Computed values

Compound & Symmetry & Case & Method & Average outward movement of the atoms coordinating the defect site [angstrom] & Maximum atomic displacement in the host lattice [angstrom] \\
\hline
Ba3Sc2WO9 & P-3m1 & neutral O vacancy (next to 2 Sc), 30-atom cell & r²SCAN & 0.168 & 0.170 \\